rhombohedral scandium molybdenum hafnium nitride (Sc3MoHf3N8) (#166) by PBEsol+DMFT -> largest screened d-shell local moment in the paramagnetic phase 0.436 μB, maximum short-time (τ = 0) d-shell moment 1.748 μB, m*/m_band 1.202
CoPtPdNi5 (P4/mmm) by PBEsol+DMFT -> largest screened d-shell local moment in the paramagnetic phase 1.561 μB, maximum short-time (τ = 0) d-shell moment 1.856 μB
orthorhombic palladium nickel boride (PdNi5B2) (#71) by PBEsol+DMFT -> largest screened d-shell local moment in the paramagnetic phase 0.153 μB, maximum short-time (τ = 0) d-shell moment 1.041 μB, m*/m_band 1.391
cubic intermetallic TiCo (#221), +2% isotropic strain within the (110) plane by PBEsol+DMFT -> largest screened d-shell local moment in the paramagnetic phase 0.430 μB, maximum short-time (τ = 0) d-shell moment 1.625 μB, m*/m_band 1.611
orthorhombic intermetallic Zr3Pd3Al2Ga (#38) by PBEsol+DMFT -> largest screened d-shell local moment in the paramagnetic phase 0.022 μB, maximum short-time (τ = 0) d-shell moment 0.839 μB, m*/m_band 1.007
CuWS4 (P2/c) by PBEsol+DMFT -> largest screened d-shell local moment in the paramagnetic phase 0.010 μB, maximum short-time (τ = 0) d-shell moment 0.309 μB, m*/m_band 1.001
tetragonal intermetallic Zr2CoNiBi2 (#115) by PBEsol+DMFT -> largest screened d-shell local moment in the paramagnetic phase 0.097 μB, maximum short-time (τ = 0) d-shell moment 1.365 μB, m*/m_band 1.073
monoclinic chromium indium telluride (CrInTe4) (#10), -4.5% strain along the [010] axis, no transverse cell relaxation by PBEsol+DMFT -> largest screened d-shell local moment in the paramagnetic phase 2.894 μB, maximum short-time (τ = 0) d-shell moment 3.205 μB
orthorhombic intermetallic RuFeIr4 (#47) by PBEsol+DMFT -> largest screened d-shell local moment in the paramagnetic phase 1.104 μB, maximum short-time (τ = 0) d-shell moment 2.124 μB, m*/m_band 1.544
orthorhombic intermetallic MnSn4 (#69) by PBEsol+DMFT -> largest screened d-shell local moment in the paramagnetic phase 2.491 μB, maximum short-time (τ = 0) d-shell moment 2.875 μB
hexagonal ordered TiSe1.5Te0.5 (#187) by PBEsol+DMFT -> largest screened d-shell local moment in the paramagnetic phase 0.116 μB, maximum short-time (τ = 0) d-shell moment 1.569 μB, m*/m_band 1.118
hexagonal intermetallic Ni7Sn (#187), -2.4% isotropic strain within the (0001) plane by PBEsol+DMFT -> largest screened d-shell local moment in the paramagnetic phase 0.304 μB, maximum short-time (τ = 0) d-shell moment 1.040 μB, m*/m_band 2.001